{"compound": "Al(C2H5)3* on Al-terminated Al3Ti(110) precovered by CH3* at 7.1 nm⁻²", "system": "supercell area of 1.4 nm²", "method": "rev-vdW-DF2", "remark": "it may split as it lands; the layer has a lower arrangement that the search missed; the search may have missed a lower arrangement of the layer; the layer is metastable", "internal Al-C bond length of the adsorbate [angstrom]": 1.98, "d(C–C) in the adsorbate [angstrom]": 1.54}